{"compound": "amorphous ternary oxide containing indium and gallium in a mole ratio of 1 to 2", "system": "O atom (bonded to 1 In and 3 Ga; 3.41 Å from the defect) at interstitial H (charge +1; as a hydroxyl; nearest metals Ga at 2.2 Å, Ga at 2.4 Å, Ga at 2.7 Å, Ga at 2.7 Å and Ga at 2.8 Å)", "method": "r2SCAN", "remark": "such values missed their lab check; a learned potential made the glass; includes a lasting rearrangement of the glass", "quadrupole coupling C_Q of ¹⁷O [MHz]": 2.97, "field-gradient asymmetry η": 0.86}
{"compound": "amorphous ternary oxide containing indium and gallium in a mole ratio of 1 to 5", "system": "O atom (bonded to 3 Ga; 2.87 Å from the defect) at an O vacancy (charge 0; the missing O was bonded to 3 Ga; nearest metals Ga at 1.4 Å, Ga at 1.7 Å, Ga at 2.1 Å, Ga at 3.1 Å and Ga at 3.6 Å)", "method": "r2SCAN", "remark": "such values missed their lab check; a learned potential made the glass", "quadrupole coupling C_Q of ¹⁷O [MHz]": 5.65, "field-gradient asymmetry η": 0.20}
{"compound": "amorphous mixed oxide of indium, gallium and zinc in the atomic proportions 10:1:1", "system": "O atom (bonded to 2 In and 1 Zn; 3.23 Å from the defect) at an O vacancy with one H 2.5 Å away (charge -1; as H on metal; the missing O was bonded to 2 In and 1 Ga; the metals nearest to the vacant site are In at 1.4 Å, Ga at 1.6 Å, In at 2.2 Å, In at 3.2 Å and In at 3.5 Å)", "method": "HSE06 on r2SCAN geometries", "remark": "such values missed their lab check; a learned potential made the glass; metals trap two of the electrons, and in HSE06 such forms are almost never as stable as charge +1", "quadrupole coupling C_Q of ¹⁷O [MHz]": 4.41}
{"compound": "amorphous mixed oxide of indium, gallium and zinc in the atomic proportions 1:1:2", "system": "O atom (bonded to 1 Ga and 2 Zn; 3.14 Å from the defect) at an O vacancy with one H 2.1 Å away (charge -1; as H on metal; the missing O was bonded to 1 Ga and 3 Zn; the metals nearest to the vacant site are Ga at 1.5 Å, Zn at 1.7 Å, Zn at 1.8 Å, Zn at 2.0 Å and Zn at 3.3 Å)", "method": "HSE06 on r2SCAN geometries", "remark": "such values missed their lab check; a learned potential made the glass; it may ionize in a larger cell; metals trap two of the electrons, and in HSE06 such forms are almost never as stable as charge +1", "quadrupole coupling C_Q of ¹⁷O [MHz]": 5.10}